Computed values

With r2SCAN+rVV10, we obtain for the fluorite-type PtIn₂ (111)/hexagonal BN (0001) interface (remark: this method failed a lab check: work of separation) a work of separation of 0.354 J/m².
With r2SCAN+rVV10, we obtain for the cubic RuAl (100)/rhombohedral BaTiO₃ (112̄0) interface (remark: this method failed a lab check: work of separation) a work of separation of 1.75 J/m².